| Crystal | Space group | System | Method | Result |
|---|---|---|---|---|
| Li2Pt | P6/mmm | - | PBEsol, harmonic | softest optical mode frequency at q = 0 in GGA-PBEsol (negative if unstable) -37 cm⁻¹; PBEsol maximum zone-center phonon frequency without the nonanalytic term 502 cm⁻¹; lowest cell-doubling zone-boundary phonon frequency from PBEsol (imaginary frequencies given as negative) 44 cm⁻¹; maximum lattice vibrational frequency at the PBEsol level 512 cm⁻¹ |
| beta-Mo2N | - | - | PBEsol, harmonic | softest optical mode frequency at q = 0 in GGA-PBEsol (negative if unstable) -56 cm⁻¹; PBEsol maximum zone-center phonon frequency without the nonanalytic term 642 cm⁻¹; lowest cell-doubling zone-boundary phonon frequency from PBEsol (imaginary frequencies given as negative) -41 cm⁻¹; most negative imaginary-mode wavenumber calculated with the PBEsol functional (0 if none) -89 cm⁻¹; maximum lattice vibrational frequency at the PBEsol level 652 cm⁻¹ |
| NiAs-type ScTe | P6_3/mmc | element: Te | PBEsol, harmonic | softest optical mode frequency at q = 0 in GGA-PBEsol (negative if unstable) 120 cm⁻¹; PBEsol maximum zone-center phonon frequency without the nonanalytic term 230 cm⁻¹; lowest cell-doubling zone-boundary phonon frequency from PBEsol (imaginary frequencies given as negative) 38 cm⁻¹; most negative imaginary-mode wavenumber calculated with the PBEsol functional (0 if none) 0 cm⁻¹; maximum lattice vibrational frequency at the PBEsol level 231 cm⁻¹; mean vibrational frequency calculated with the PBEsol functional 147 cm⁻¹ |
| Ti5MoN6 | C2/m | - | PBEsol, harmonic | softest optical mode frequency at q = 0 in GGA-PBEsol (negative if unstable) -45 cm⁻¹; PBEsol maximum zone-center phonon frequency without the nonanalytic term 623 cm⁻¹; lowest cell-doubling zone-boundary phonon frequency from PBEsol (imaginary frequencies given as negative) -48 cm⁻¹; most negative imaginary-mode wavenumber calculated with the PBEsol functional (0 if none) -48 cm⁻¹; maximum lattice vibrational frequency at the PBEsol level 628 cm⁻¹ |
| Y3Ni4Zn2 | Amm2 | element: Zn | PBEsol, harmonic | softest optical mode frequency at q = 0 in GGA-PBEsol (negative if unstable) 83 cm⁻¹; PBEsol maximum zone-center phonon frequency without the nonanalytic term 236 cm⁻¹; lowest cell-doubling zone-boundary phonon frequency from PBEsol (imaginary frequencies given as negative) 49 cm⁻¹; most negative imaginary-mode wavenumber calculated with the PBEsol functional (0 if none) 0 cm⁻¹; maximum lattice vibrational frequency at the PBEsol level 240 cm⁻¹; mean vibrational frequency calculated with the PBEsol functional 138 cm⁻¹ |
| MnP-type PtSi | - | - | PBEsol, harmonic | softest optical mode frequency at q = 0 in GGA-PBEsol (negative if unstable) -6 cm⁻¹; PBEsol maximum zone-center phonon frequency without the nonanalytic term 409 cm⁻¹; lowest cell-doubling zone-boundary phonon frequency from PBEsol (imaginary frequencies given as negative) 35 cm⁻¹; most negative imaginary-mode wavenumber calculated with the PBEsol functional (0 if none) -6 cm⁻¹; maximum lattice vibrational frequency at the PBEsol level 416 cm⁻¹ |
| InSbTe3 | R3m | element: Sb | PBEsol, harmonic | softest optical mode frequency at q = 0 in GGA-PBEsol (negative if unstable) 45 cm⁻¹; PBEsol maximum zone-center phonon frequency without the nonanalytic term 159 cm⁻¹; lowest cell-doubling zone-boundary phonon frequency from PBEsol (imaginary frequencies given as negative) 21 cm⁻¹; most negative imaginary-mode wavenumber calculated with the PBEsol functional (0 if none) 0 cm⁻¹; maximum lattice vibrational frequency at the PBEsol level 164 cm⁻¹; mean vibrational frequency calculated with the PBEsol functional 89 cm⁻¹ |
| Mg3MnO4 | I4/mmm | - | PBEsol, harmonic | softest optical mode frequency at q = 0 in GGA-PBEsol (negative if unstable) 201 cm⁻¹; PBEsol maximum zone-center phonon frequency without the nonanalytic term 490 cm⁻¹; lowest cell-doubling zone-boundary phonon frequency from PBEsol (imaginary frequencies given as negative) 145 cm⁻¹; most negative imaginary-mode wavenumber calculated with the PBEsol functional (0 if none) 0 cm⁻¹; maximum lattice vibrational frequency at the PBEsol level 639 cm⁻¹; mean vibrational frequency calculated with the PBEsol functional 344 cm⁻¹ |
| perovskite LaInO3 | - | element: O | PBEsol, harmonic | softest optical mode frequency at q = 0 in GGA-PBEsol (negative if unstable) 67 cm⁻¹; PBEsol maximum zone-center phonon frequency without the nonanalytic term 590 cm⁻¹; lowest cell-doubling zone-boundary phonon frequency from PBEsol (imaginary frequencies given as negative) 53 cm⁻¹; most negative imaginary-mode wavenumber calculated with the PBEsol functional (0 if none) 0 cm⁻¹; maximum lattice vibrational frequency at the PBEsol level 595 cm⁻¹; mean vibrational frequency calculated with the PBEsol functional 277 cm⁻¹ |
| B4 MgSe | - | - | PBEsol, harmonic | softest optical mode frequency at q = 0 in GGA-PBEsol (negative if unstable) 54 cm⁻¹; PBEsol maximum zone-center phonon frequency without the nonanalytic term 288 cm⁻¹; lowest cell-doubling zone-boundary phonon frequency from PBEsol (imaginary frequencies given as negative) 42 cm⁻¹; most negative imaginary-mode wavenumber calculated with the PBEsol functional (0 if none) 0 cm⁻¹; maximum lattice vibrational frequency at the PBEsol level 335 cm⁻¹; mean vibrational frequency calculated with the PBEsol functional 185 cm⁻¹ |
| CeNiTl | P-62m | element: Ni | PBEsol, harmonic | softest optical mode frequency at q = 0 in GGA-PBEsol (negative if unstable) 67 cm⁻¹; PBEsol maximum zone-center phonon frequency without the nonanalytic term 195 cm⁻¹; lowest cell-doubling zone-boundary phonon frequency from PBEsol (imaginary frequencies given as negative) 41 cm⁻¹; most negative imaginary-mode wavenumber calculated with the PBEsol functional (0 if none) 0 cm⁻¹; maximum lattice vibrational frequency at the PBEsol level 208 cm⁻¹; mean vibrational frequency calculated with the PBEsol functional 106 cm⁻¹ |